r²SCAN run on O-site N dopant in a-InGaZnO4 (3 K/ps quench), charge +1, as N bonded to an O, with O bonded to Ga at 1.90 Å, Ga at 2.07 Å, and N bonded to In at 2.04 Å, In at 2.08 Å (remark: a learned potential made the glass) finished: d_O-N = 1.517 Å, wavenumber of the highest harmonic normal mode of the defect in a frozen host = 794 cm⁻¹, Bader effective charge of that O = -0.93 e, Bader effective charge of that N = -0.87 e
r²SCAN run on one N atom replacing one O atom in amorphous In-Ga-Zn oxide (In:Ga:Zn atomic ratio 10:1:1), charge +1, as N bonded to an O, with O bonded to In at 2.14 Å, In at 2.42 Å, In at 2.54 Å, In at 2.65 Å, and N bonded to In at 2.11 Å, In at 2.23 Å, In at 2.32 Å (remark: a learned potential made the glass) finished: d_O-N = 1.533 Å, wavenumber of the highest harmonic normal mode of the defect in a frozen host = 732 cm⁻¹, Bader effective charge of that O = -0.90 e, Bader effective charge of that N = -0.88 e
r²SCAN run on O-site N in amorphous In-Ga mixed oxide ([In]:[Ga] = 1:5), charge +1, as N bonded to an O, with O bonded to Ga at 1.94 Å, Ga at 1.96 Å, and N bonded to Ga at 1.89 Å, Ga at 1.90 Å (remark: a learned potential made the glass) finished: d_O-N = 1.561 Å, wavenumber of the highest harmonic normal mode of the defect in a frozen host = 748 cm⁻¹, Bader effective charge of that O = -0.94 e, Bader effective charge of that N = -0.85 e
r²SCAN run on N on O's site in amorphous In2O3, charge +1, as N bonded to an O, with O bonded to In at 2.19 Å, In at 2.26 Å, In at 2.47 Å, and N bonded to In at 2.15 Å, In at 2.17 Å, In at 2.24 Å (remark: a learned potential made the glass) finished: d_O-N = 1.516 Å, wavenumber of the highest harmonic normal mode of the defect in a frozen host = 775 cm⁻¹, Bader effective charge of that O = -0.89 e, Bader effective charge of that N = -0.88 e
r²SCAN run on N on O's site in amorphous In-Zn oxide (In:Zn = 1:1), charge +1, as N bonded to an O, with O bonded to Zn at 2.07 Å, Zn at 2.07 Å, Zn at 2.26 Å, and N bonded to Zn at 1.92 Å, Zn at 1.95 Å, In at 2.18 Å (remark: a learned potential made the glass) finished: d_O-N = 1.551 Å, wavenumber of the highest harmonic normal mode of the defect in a frozen host = 726 cm⁻¹, Bader effective charge of that O = -0.86 e, Bader effective charge of that N = -0.88 e
r²SCAN run on one N atom replacing one O atom in amorphous In-Ga-Zn oxide (In:Ga:Zn atomic ratio 1:3:2), charge +1, as N bonded to an O, with O bonded to Ga at 1.89 Å, and N bonded to Ga at 1.92 Å, In at 2.14 Å, In at 2.17 Å (remark: a learned potential made the glass) finished: d_O-N = 1.471 Å, wavenumber of the highest harmonic normal mode of the defect in a frozen host = 870 cm⁻¹, Bader effective charge of that O = -0.83 e, Bader effective charge of that N = -0.88 e
r²SCAN run on one N atom replacing one O atom in amorphous In-Ga-Zn oxide (In:Ga:Zn atomic ratio 2:3:1), charge +1, as N bonded to an O, with O bonded to Zn at 1.91 Å, In at 2.33 Å, and N bonded to Ga at 1.94 Å, In at 2.23 Å, In at 2.25 Å (remark: a learned potential made the glass) finished: d_O-N = 1.502 Å, wavenumber of the highest harmonic normal mode of the defect in a frozen host = 798 cm⁻¹, Bader effective charge of that O = -0.89 e, Bader effective charge of that N = -0.89 e
r²SCAN run on one N atom replacing one O atom in amorphous In-Ga-Zn oxide (In:Ga:Zn atomic ratio 3:2:1), charge +1, as N bonded to an O, with O bonded to In at 2.15 Å, In at 2.16 Å, Ga at 2.28 Å, and N bonded to Ga at 1.89 Å, Ga at 1.95 Å, In at 2.38 Å (remark: a learned potential made the glass) finished: d_O-N = 1.522 Å, wavenumber of the highest harmonic normal mode of the defect in a frozen host = 825 cm⁻¹, Bader effective charge of that O = -0.90 e, Bader effective charge of that N = -0.92 e
r²SCAN run on one N atom replacing one O atom in amorphous In-Ga-Zn oxide (In:Ga:Zn atomic ratio 2:1:3), charge +1, as N bonded to an O, with O bonded to In at 2.18 Å, In at 2.41 Å, Zn at 2.49 Å, and N bonded to Zn at 1.98 Å, In at 2.22 Å, In at 2.23 Å (remark: a learned potential made the glass) finished: d_O-N = 1.524 Å, wavenumber of the highest harmonic normal mode of the defect in a frozen host = 736 cm⁻¹, Bader effective charge of that O = -0.89 e, Bader effective charge of that N = -0.85 e